[r²SCAN+U] CrCoNaF₆ (P-31c): electron effective mass in the ab plane = 45 m₀
[r²SCAN+U] Fr4Mn3F10 (I4/mmm): electron effective mass in the ab plane = 0.39 m₀, me*[001] = 0.41 m₀
[r²SCAN+rVV10] ZrTl₂Br₂Cl₄ (C2/m): me* (3° from a*) = 1.3 m₀, electron effective mass along the b axis = 2.8 m₀, electron m* at 3° relative to the c axis = 3.0 m₀
[r²SCAN+rVV10] CuGaI2Br2 (C2): conduction-band effective mass at 3° from the normal to the (001) plane = 0.48 m₀, electron effective mass at 3° from the a axis = 1.0 m₀, electron effective mass along the b axis = 1.1 m₀
[r²SCAN+rVV10] CrPSe₄ (C2/m): electron effective mass along the b axis = 0.42 m₀, me* (7° from a*) = 0.58 m₀, electron m* at 7° relative to the c axis = 2.5 m₀
[r²SCAN+rVV10] orthorhombic GeS2 (Fdd2): a-axis electron effective mass = 1.6 m₀, electron effective mass along the b axis = 1.8 m₀, me*[001] = 2.5 m₀
[r²SCAN+rVV10] C10H8ClN3O4 (P21): electron effective mass along the b axis = 3.6 m₀, a-axis electron effective mass = 8.0 m₀
[r²SCAN+rVV10] silver(I) fluorosulfate (AgSO₃F) (C2/m): effective mass mn* for electrons 19° away from [10−1] = 0.53 m₀, effective mass mn* for electrons 19° away from [101] = 0.56 m₀, electron effective mass along the b axis = 0.60 m₀
[r²SCAN+rVV10] TiPdSe₂ (C2/m): electron effective mass along the b axis = 0.98 m₀, electron m* at 18° relative to the c axis = 1.3 m₀, me* (18° from a*) = 2.9 m₀
[r²SCAN+rVV10] C₁₀H₁₂MnO₄P (P-1): me* (17° from a*) = 8.6 m₀, effective mass mn* for electrons 10° away from [1−1−1] = 18 m₀, effective mass mn* for electrons 3° away from [01−1] = 25 m₀
[r²SCAN+U] LaMoO4 (I41/a): electron effective mass in the ab plane = 3.1 m₀, me*[001] = 3.8 m₀
[r2SCAN] Hg₂Li₃SbO₆ (C2/m): electron effective mass along the b axis = 0.27 m₀, electron effective mass at 6° from the a axis = 0.33 m₀, conduction-band effective mass at 6° from the normal to the (001) plane = 0.47 m₀
[r²SCAN+rVV10] In₂CuLiTe₄ (I-4): electron effective mass in the ab plane = 0.13 m₀, me*[001] = 0.17 m₀
[r2SCAN] CuPS3 (P42/mnm): electron effective mass in the ab plane = 2.6 m₀, me*[001] = 16 m₀
[r2SCAN] BaCuS₂O₈ (P-1): electron effective mass at 16° from the a axis = 29 m₀
[r2SCAN] InNa₂RbF₆ (R3): electron effective mass in the ab plane = 0.63 m₀, me*[001] = 0.64 m₀
[r²SCAN+rVV10] PbCaLi₂Br₆ (R3): electron effective mass in the ab plane = 1.0 m₀, me*[001] = 1.5 m₀
[r²SCAN+rVV10] Al₂MnTe₄ (I-42m): electron effective mass in the ab plane = 0.85 m₀, me*[001] = 0.47 m₀
[r²SCAN+U] VAgLi₂Cl₆ (R3): electron effective mass in the ab plane = 7.6 m₀, me*[001] = 8.5 m₀
[r2SCAN] Zn2As2O7 (C2/c): effective mass mn* for electrons 17° away from [10−1] = 0.32 m₀, electron effective mass along the b axis = 0.34 m₀, effective mass mn* for electrons 22° away from [101] = 0.35 m₀
[r2SCAN] barium selenite (BaSeO₃) (Pnma): me*[001] = 1.7 m₀, electron effective mass along the b axis = 2.7 m₀, a-axis electron effective mass = 12 m₀
[r²SCAN+U] PaCo₂Rb₂O₆ (Cm): a-axis electron effective mass = 11 m₀, electron effective mass along the b axis = 12 m₀
[r²SCAN+rVV10] CdLiPSe₄ (I-4): electron effective mass in the ab plane = 1.4 m₀, me*[001] = 0.88 m₀
[r²SCAN+rVV10] PdTlBr₃ (C2/c): effective mass mn* for electrons 12° away from [10−1] = 0.36 m₀, electron effective mass along the b axis = 0.70 m₀, effective mass mn* for electrons 12° away from [101] = 1.6 m₀
[r2SCAN] ZrCe₄O₁₀ (R-3m): electron effective mass in the ab plane = 12 m₀
[r2SCAN] rubidium ditungstate (Rb₂W₂O₇) (Pbam): me*[001] = 0.55 m₀, a-axis electron effective mass = 4.5 m₀, electron effective mass along the b axis = 25 m₀
[r²SCAN+rVV10] Sr2GeSe3 (C2/c): electron effective mass along the b axis = 0.30 m₀, me*[001] = 0.45 m₀, electron effective mass perpendicular to the bc plane = 3.1 m₀
[r²SCAN+rVV10] C₂₄H₃₈N₈O₈ (P-1): electron effective mass at 2° from the a axis = 5.3 m₀
[r²SCAN+rVV10] C30H18N4O6 (P1): effective mass mn* for electrons 3° away from [011] = 2.9 m₀, me* (7° from a*) = 8.2 m₀, effective mass mn* for electrons 26° away from [01−1] = 31 m₀
[r2SCAN] IrSrO₄ (Cmc2₁): a-axis electron effective mass = 0.44 m₀, me*[001] = 2.9 m₀, electron effective mass along the b axis = 7.0 m₀
[r²SCAN+rVV10] MgMnGa4Se8 (P-4): electron effective mass in the ab plane = 0.40 m₀, me*[001] = 0.51 m₀
[r²SCAN+rVV10] CsCuNpS3 (Cmcm): me*[001] = 2.5 m₀, a-axis electron effective mass = 2.5 m₀, electron effective mass along the b axis = 15 m₀